At the PBEsol level, B2 CoFe (Pm-3m) (remark: doubtful) shows a near-Fermi-level density of states (DOS, window half-width ≈ 0.2 eV) of 0.761 states/eV per atom and a spin polarisation of the electronic states near the Fermi level of -58.29 %.

According to LDA, cobalt nickel cadmium carbide (Co3Ni3Cd2C2) (#99) has a near-Fermi-level density of states (DOS, window half-width ≈ 0.2 eV) of 0.711 states/eV per atom, a largest on-site spin moment of 0.000 μ_B and a ΔE vs. Pmmm order of 4.767 meV/atom.

At the r2SCAN level, MgLa6Si (P4/mmm) shows a near-Fermi-level density of states (DOS, window half-width ≈ 0.2 eV) of 1.337 states/eV per atom.

According to WC, Ru2Rh intermetallic (#63) (-3% biaxial strain parallel to (100)) has a near-Fermi-level density of states (DOS, window half-width ≈ 0.2 eV) of 0.813 states/eV per atom.

At the PBEsol level, NiAl intermetallic (#166) (+0.8% biaxial strain parallel to (0001)) shows a near-Fermi-level density of states (DOS, window half-width ≈ 0.2 eV) of 0.405 states/eV per atom and an average Fermi velocity of 6.334 10⁵ m/s.

According to PBE, Ru7Ni3 intermetallic (#38) ((100) plane strained biaxially by +1.6%, remaining dimensions unchanged) has a near-Fermi-level density of states (DOS, window half-width ≈ 0.2 eV) of 1.242 states/eV per atom, a strain energy of 12.32 meV/atom and an average in-plane stress (tensile positive) of 9.361 GPa.

According to rSCAN, SiPdGe (#129) has a near-Fermi-level density of states (DOS, window half-width ≈ 0.2 eV) of 0.557 states/eV per atom.

According to PBE+D3(BJ), rock-salt LaP (Fm-3m) (+1.5% biaxial strain in the (001) plane) (remark: doubtful) has a near-Fermi-level density of states (DOS, window half-width ≈ 0.2 eV) of 0.105 states/eV per atom.

According to r2SCAN, GeHgSTe (#123) has a near-Fermi-level density of states (DOS, window half-width ≈ 0.2 eV) of 0.245 states/eV per atom and an average Fermi velocity of 7.219 10⁵ m/s.

According to PBEsol, Sc2Ga (P63/mmc) has a near-Fermi-level density of states (DOS, window half-width ≈ 0.2 eV) of 1.393 states/eV per atom.

At the PBE level, a two-dimensional crystal of WNb3S4Se4 (in-plane uniaxial ε = +1%, ⊥ shortest lattice translation) shows a near-Fermi-level density of states (DOS, window half-width ≈ 0.2 eV) of 0.603 states/eV per atom.

According to PBEsol, PbSn intermetallic (#166) (+3% biaxial strain parallel to (10-10)) has a near-Fermi-level density of states (DOS, window half-width ≈ 0.2 eV) of 0.527 states/eV per atom, an average Fermi velocity of 12.96 10⁵ m/s and an average in-plane stress (tensile positive) of 1.009 GPa.